Calculated properties

[HISS] single oxygen vacancy flanked by 2 N that substitute for 2 O, near the interface of amorphous SiO2 on amorphous InGaZnO4, 0.8 Å into the amorphous InGaZnO4 from interface 1 (remark: one site in one model; shallow levels aren't counted; includes a wider rearrangement of the stack): thermodynamically stable charge state with E_F at the valence band maximum of amorphous InGaZnO4 = 4 e, thermodynamically stable charge state for E_F at the a-InGaZnO4 CBM = 0.00 e
[HSE06 hybrid DFT] interstitial O near the interface of amorphous Al2O3 on amorphous InGaZnO4, 5.3 Å into the amorphous InGaZnO4 from interface 2, bonded to 1 Ga + 1 O + 1 Zn at charge +2, bonded to 1 Ga + 2 In at charge -2 (remark: one site in one model; shallow levels aren't counted; the defect moves or rebonds away from this site; its depth differs with its charge): thermodynamically stable charge state with E_F at the valence band maximum of amorphous InGaZnO4 = 2 e, thermodynamically stable charge state for E_F at the a-InGaZnO4 CBM = -2 e